First-principles data

am-InGaZnO4, O atom (bonded to 3 In and 1 Zn; to 2 In and 2 Zn without the defect; 2.92 Å from the defect) at an O vacancy holding one H (charge -1; as H on metal; the missing O was bonded to 2 In, 1 Ga and 1 Zn; nearest metals In at 1.6 Å, In at 2.0 Å, Zn at 2.2 Å, Ga at 3.3 Å and Ga at 3.4 Å) by HSE06 on r2SCAN geometries (remark: such values missed their lab check; a learned potential made the glass; metals trap two of the electrons, and in HSE06 such forms are almost never as stable as charge +1) -> quadrupole coupling C_Q of ¹⁷O -2.47 MHz